Computed values

Task: estimate the DFT-r2SCAN result for a (221)-oriented surface of Ta<sub>3</sub>Ga<sub>2</sub> (P4/mbm).
Answer: workfunction 4.53 eV

Q: What does DFT-r2SCAN give for a (0001)-oriented surface of Zr<sub>2</sub>C (P-3m1)?
A: The workfunction is 3.73 eV.

Task: estimate the r2SCAN+rVV10 result for the (0001) surface of Nb2C (P-3m1).
Answer: workfunction 4.72 eV

Task: estimate the DFT-r2SCAN result for a (100)-oriented surface of ScNb<sub>4</sub>C<sub>4</sub> (I4/m).
Answer: workfunction 3.26 eV

Q: What does r2SCAN+rVV10 give for a (10-1)-oriented surface of NiOsSb<sub>6</sub> (C2/m) (no spin)?
A: The workfunction is 4.55 eV.

Q: What does DFT-r2SCAN give for a (11-20)-oriented surface of Gd<sub>2</sub>Tl (P6<sub>3</sub>/mmc)?
A: The workfunction is 3.36 eV.

Q: What does DFT-r2SCAN give for a (11-1)-oriented surface of NiIrGe<sub>2</sub> (P2<sub>1</sub>/m) (no spin)?
A: The workfunction is 4.87 eV.

Task: estimate the DFT-r2SCAN result for the (211) surface of ScAgSn2 (P4/mmm).
Answer: workfunction 4.01 eV

Task: estimate the DFT-PBEsol result for a (112)-oriented surface of Ta<sub>2</sub>VB<sub>4</sub> (Immm).
Answer: workfunction 4.48 eV

Q: What does DFT-r2SCAN give for a (11-20)-oriented surface of Ti<sub>2</sub>IrGa<sub>3</sub> (P6<sub>3</sub>/mmc)?
A: The workfunction is 4.63 eV.

Q: What does r2SCAN+rVV10 give for a (210)-oriented surface of Mg (P4<sub>1</sub>32)?
A: The workfunction is 3.70 eV.
In the lab, Mg (P63/mmc) shows a work function of 3.6 eV (thermionic or photoelectric).

Task: estimate the DFT-r2SCAN result for a (041)-oriented surface of GdMg<sub>2</sub>Co (Cmcm).
Answer: workfunction 2.86 eV

Q: What does DFT-r2SCAN give for the (101) surface of YCoNi (Imma)?
A: The workfunction is 2.90 eV.

Q: What does DFT-r2SCAN give for a (041)-oriented surface of LuCoB<sub>4</sub> (Pbam) (no spin)?
A: The workfunction is 4.15 eV.

Q: What does DFT-r2SCAN give for the (301) surface of Sm2ErGa2 (P4/mbm)?
A: The workfunction is 3.36 eV.

Q: What does DFT-r2SCAN give for a (001)-oriented surface of MnFe<sub>4</sub>SiB<sub>2</sub> (I4/mcm)?
A: The workfunction is 4.70 eV.

Task: estimate the DFT-r2SCAN result for a (100)-oriented surface of ScPtGe (Pnma).
Answer: workfunction 2.92 eV

Q: What does DFT-r2SCAN give for a (001)-oriented surface of TiPd<sub>2</sub> (I4/mmm)?
A: The workfunction is 4.60 eV.

Task: estimate the DFT-r2SCAN result for the (112) surface of Ti2GaSb3 (P-4m2).
Answer: workfunction 4.55 eV

Q: What does DFT-r2SCAN give for a (01-18)-oriented surface of Y<sub>4</sub>As<sub>3</sub> (R-3m)?
A: The workfunction is 3.44 eV.

Task: estimate the DFT-r2SCAN result for a (201)-oriented surface of Hf<sub>2</sub>TiN<sub>2</sub> (C2/m).
Answer: workfunction 2.80 eV

Task: estimate the DFT-r2SCAN result for a (110)-oriented surface of RuAl<sub>2</sub> (I4/mmm).
Answer: workfunction 4.43 eV

Q: What does vdW-DF-cx give for a (0001)-oriented surface of 1T-Nb<sub>2</sub>CS<sub>2</sub> (P-3m1)?
A: The workfunction is 5.70 eV.

Q: What does DFT-r2SCAN give for the (221) Ga$_2$CuPt$_2$Tb surface (Cmmm, No. 65)?
A: The workfunction is 4.07 eV.

Q: What does DFT-r2SCAN give for a (20-3)-oriented surface of Ti<sub>4</sub>Zn<sub>2</sub>O (C2/m)?
A: The workfunction is 3.77 eV.

Q: What does DFT-r2SCAN give for a (11-20)-oriented surface of Hf<sub>5</sub>Ge<sub>3</sub>B (P6<sub>3</sub>/mcm)?
A: The workfunction is 4.36 eV.

Task: estimate the DFT-r2SCAN result for the (103) surface of ThIr2Si2 (I4/mmm).
Answer: workfunction 4.01 eV

Q: What does DFT-r2SCAN give for a (101)-oriented surface of ScNiSn (Pnma) (no spin)?
A: The workfunction is 3.71 eV.

Q: What does DFT-PBEsol give for the (331) surface of Heusler Ni2TiGa (Fm-3m) (no spin)?
A: The workfunction is 4.01 eV.

Q: What does DFT-r2SCAN give for a (321)-oriented surface of Nb<sub>6</sub>ReAu (Pm-3)?
A: The workfunction is 3.86 eV.

Q: What does DFT-r2SCAN give for a (100)-oriented surface of A15 Nb?
A: The workfunction is 3.87 eV.
Experiment gives Nb (bcc, Im-3m) a work function of 3.95 eV (single crystal, (100) face, thermionic emission).

Q: What does DFT-r2SCAN give for a (123)-oriented surface of Fe<sub>5</sub>Ni<sub>6</sub>Ga (Immm)?
A: The workfunction is 4.88 eV.